Simulation summary

compound	symmetry	functional	result
rhombohedral TaW2N3 (tantalum tungsten nitride)	R32	SOGGA	E_f -0.67 eV per atom
trigonal CaScCu2Sn2 intermetallic	P-3m1	MACE-MPA-0 (machine-learned potential)	lowest optical-branch frequency at the BZ center (negative for an imaginary mode) 63.46 cm⁻¹